Calculated properties

- CaCu11Si (P-1), neutral Si-on-Cu antisite defect (next to 8 Cu and 2 Si), 26-atom cell, μi = μi(pure element): vdW-DF2 (remark: doubtful: it includes the strain energy of another functional's geometry) formation energy 0.84 eV